Simulation summary

a-InGaZnO (In:Ga:Zn = 10:1:1), O atom (of a hydroxyl; neighbours In at 2.16 Å (which has 6 O), In at 2.16 Å (6 O), Zn at 2.39 Å (5 O); H at 0.985 Å; 0.98 Å from the defect) at interstitial H (charge +1; as a hydroxyl; nearest metals Zn at 2.2 Å, In at 2.5 Å, In at 2.6 Å, In at 2.7 Å and In at 2.9 Å) by HSE06 on r²SCAN geometries (remark: such values missed their lab check; a learned potential made the glass) -> C_Q(¹⁷O) -4.73 MHz, EFG asymmetry parameter η 0.02
amorphous InGaZnO4, O atom (bonded to 2 In and 1 Ga; 3.09 Å from the defect) at an O vacancy holding one H (charge +1; as H on metal; the missing O was bonded to 2 In and 1 Ga; nearest metals Ga at 1.8 Å, In at 2.2 Å, In at 3.0 Å, Ga at 3.7 Å and Ga at 3.7 Å) by LAK on r²SCAN geometries (remark: such values missed their lab check; a learned potential made the glass) -> C_Q(¹⁷O) 3.92 MHz
a-InGaZnO (In:Ga:Zn = 4:2:3), O atom (bonded to 2 In, 1 Ga and 1 Zn; 3.98 Å from the defect) at an O vacancy holding one H (charge +1; as H on metal; the missing O was bonded to 2 In and 1 Ga; nearest metals Ga at 1.6 Å, In at 2.1 Å, In at 2.9 Å, In at 3.1 Å and Ga at 3.2 Å) by DFT (r2SCAN) (remark: such values missed their lab check; a learned potential made the glass) -> C_Q(¹⁷O) 1.93 MHz, EFG asymmetry parameter η 0.76
amorphous Ga₂O₃ (a-Ga₂O₃), O atom (bonded to 3 Ga; 2.88 Å from the defect) at interstitial H (charge +1; as a hydroxyl; nearest metals Ga at 2.3 Å, Ga at 2.4 Å, Ga at 2.4 Å, Ga at 2.8 Å and Ga at 3.0 Å) by HSE06 on r²SCAN geometries (remark: such values missed their lab check; a learned potential made the glass) -> C_Q(¹⁷O) 4.43 MHz
a-In-Zn-O (cation ratio In:Zn = 1:5), O atom (bonded to 2 In and 2 Zn; 1.79 Å from the defect) at interstitial H (charge +1; as a hydroxyl; nearest metals Zn at 2.4 Å, In at 2.8 Å, Zn at 2.8 Å, Zn at 2.8 Å and In at 2.9 Å) by HSE06 on r²SCAN geometries (remark: such values missed their lab check; a learned potential made the glass; includes a lasting rearrangement of the glass) -> C_Q(¹⁷O) 3.03 MHz
amorphous In-Ga oxide (In:Ga = 3:1), O atom (bonded to 2 In and 1 Ga; 2.69 Å from the defect) at an O vacancy holding one H (charge +1; as H on metal; the missing O was bonded to 3 In and 1 Ga; nearest metals In at 2.1 Å, In at 2.4 Å, In at 2.5 Å, Ga at 3.2 Å and Ga at 3.4 Å) by DFT (r2SCAN) (remark: such values missed their lab check; a learned potential made the glass; includes a lasting rearrangement of the glass) -> C_Q(¹⁷O) 5.71 MHz, EFG asymmetry parameter η 0.80
a-InGaZnO (In:Ga:Zn = 2:1:1), O atom (bonded to 2 In and 1 Zn; 2.62 Å from the defect) at interstitial H (charge -1; as H on metal; nearest metals Ga at 1.8 Å, In at 2.1 Å, Zn at 2.6 Å, Zn at 2.7 Å and In at 3.0 Å) by LAK on r²SCAN geometries (remark: such values missed their lab check; a learned potential made the glass; usually not the lowest form at this charge) -> C_Q(¹⁷O) 5.76 MHz
a-In-Zn-O (cation ratio In:Zn = 2:1), O atom (bonded to 3 In; 2.63 Å from the defect) at interstitial H (charge -1; as H on metal; nearest metals Zn at 1.6 Å, In at 2.1 Å, In at 3.1 Å, In at 3.6 Å and Zn at 3.6 Å) by DFT (r2SCAN) (remark: such values missed their lab check; a learned potential made the glass; usually not the lowest form at this charge) -> C_Q(¹⁷O) 4.16 MHz, EFG asymmetry parameter η 0.64